DFT results

r2SCAN+rVV10 run on Be-doped tetragonal (P42/nmc) Hf0.5Zr0.5O2 with Be on 3.12% of cation sites and compensating vacancies on 1.56% of O sites, polar-phase (111) in-plane lattice, ε∥ = +2%, this phase in its lowest-energy epitaxial orientation, single quasirandom Zr16Hf15BeO63 supercell (remark: not checked against measurements; the tetragonal cell is distorted, and is tetragonal only on average) finished: pseudocubic lattice parameter, shortest axis = 5.076 Å, middle pseudocubic lattice parameter = 5.128 Å, maximum pseudocubic lattice parameter = 5.196 Å
r2SCAN+rVV10 run on orthorhombic antipolar Hf0.25Zr0.75O2 (space group No. 61, Pbca) containing germanium on 6.25% of its cation sites, fully relaxed, single Zr23Hf7Ge2O64 SQS (remark: not checked against measurements) finished: pseudocubic lattice parameter, shortest axis = 5.016 Å, middle pseudocubic lattice parameter = 5.060 Å, maximum pseudocubic lattice parameter = 5.219 Å
PBEsol run on indium and niobium co-doped ZrO2, antipolar orthorhombic phase (Pbca), at 12.5% and 12.5% of cation sites, respectively, fully relaxed, single Zr24In4Nb4O64 SQS (remark: not checked against measurements) finished: pseudocubic lattice parameter, shortest axis = 5.009 Å, middle pseudocubic lattice parameter = 5.068 Å, maximum pseudocubic lattice parameter = 5.236 Å
LDA run on germanium-doped ZrO2, monoclinic P21/c polymorph, 6.25% cation-site doping, polar-phase (111) in-plane lattice, ε∥ = -1%, this phase in its lowest-energy epitaxial orientation, single quasirandom Zr30Ge2O64 supercell (remark: not checked against measurements; the monoclinic phase is strongly distorted) finished: pseudocubic lattice parameter, shortest axis = 5.015 Å, middle pseudocubic lattice parameter = 5.116 Å, maximum pseudocubic lattice parameter = 5.311 Å
r2SCAN+rVV10 run on tetragonal P42/nmc Hf0.5Zr0.5O2 co-doped with V on 6.25% of cation sites and N on 3.12% of anion sites, fully relaxed, single Hf15Zr15V2O62N2 SQS (remark: not checked against measurements) finished: pseudocubic lattice parameter, shortest axis = 5.055 Å, middle pseudocubic lattice parameter = 5.063 Å, maximum pseudocubic lattice parameter = 5.207 Å
PBEsol run on (Lu, Ta)-codoped t-Hf0.5Zr0.5O2 (P42/nmc) with dopants on 12.5% and 12.5% of cation sites, respectively, fully relaxed, single Hf12Zr12Lu4Ta4O64 SQS (remark: not checked against measurements) finished: pseudocubic lattice parameter, shortest axis = 5.074 Å, middle pseudocubic lattice parameter = 5.086 Å, maximum pseudocubic lattice parameter = 5.168 Å
LDA run on monoclinic (P21/c) Hf0.5Zr0.5O2 with Ba on 3.12% of the cation sites and compensating vacancies on 1.56% of the O sites, clamped to the polar phase's (001) plane at -3% biaxial strain, in its own lowest orientation, one quasi-random Zr16Hf15BaO63 cell (remark: not checked against measurements) finished: pseudocubic lattice parameter, shortest axis = 4.849 Å, middle pseudocubic lattice parameter = 5.061 Å, maximum pseudocubic lattice parameter = 5.357 Å
r²SCAN run on 6.25 cat% La-doped t-ZrO2 (P42/nmc) with charge-compensating vacancies on 1.56% of the oxygen sites and dopants filling, one after another, neighboring cation layers normal to the polar-phase b axis, no external stress, supercell composition Zr30La2O63 (remark: not checked against measurements) finished: pseudocubic lattice parameter, shortest axis = 5.136 Å, middle pseudocubic lattice parameter = 5.142 Å, maximum pseudocubic lattice parameter = 5.229 Å
HSE06 run on monoclinic (P21/c) HfO2 with Nd on 6.25% of the cation sites and compensating vacancies on 1.56% of the O sites, stress-free, one quasi-random Hf30Nd2O63 cell (remark: not checked against measurements) finished: pseudocubic lattice parameter, shortest axis = 5.153 Å, middle pseudocubic lattice parameter = 5.210 Å, maximum pseudocubic lattice parameter = 5.323 Å
r2SCAN+rVV10 run on Ni-doped tetragonal (P42/nmc) HfO2 with Ni on 3.12% of cation sites and compensating vacancies on 1.56% of O sites, fully relaxed, single Hf31NiO63 SQS (remark: not checked against measurements; the tetragonal cell is distorted, and is tetragonal only on average; the atoms moved further after the cell was relaxed, which leaves some stress) finished: pseudocubic lattice parameter, shortest axis = 5.051 Å, middle pseudocubic lattice parameter = 5.051 Å, maximum pseudocubic lattice parameter = 5.163 Å
LDA run on In-doped tetragonal (P42/nmc) ZrO2 with In on 6.25% of cation sites and compensating vacancies on 1.56% of O sites, polar-phase (001) in-plane lattice, ε∥ = 0%, this phase in its lowest-energy epitaxial orientation, single quasirandom Zr30In2O63 supercell (remark: not checked against measurements) finished: pseudocubic lattice parameter, shortest axis = 5.025 Å, middle pseudocubic lattice parameter = 5.027 Å, maximum pseudocubic lattice parameter = 5.212 Å
HSE06 run on tellurium-doped Hf0.5Zr0.5O2, monoclinic P21/c polymorph, 12.5% cation-site doping, fully relaxed, single Hf14Zr14Te4O64 SQS (remark: not checked against measurements) finished: pseudocubic lattice parameter, shortest axis = 5.179 Å, middle pseudocubic lattice parameter = 5.194 Å, maximum pseudocubic lattice parameter = 5.372 Å